PbPdSe (Pca21, #29) by rMS-RPBEl -> density of states within about 0.4 eV of the Fermi level 0.314 states/eV per atom
YLuTa2N4 (P-6m2), 2 + 2 superlattice by AM05 -> density of states within about 0.4 eV of the Fermi level 0.042 states/eV per atom